When the (0001) surface of La2RhAl3 (space group P63/mmc) (ending in half a plane of Rh over La) is calculated with r2SCAN meta-GGA, the γ_surf is 1.3 J m-2.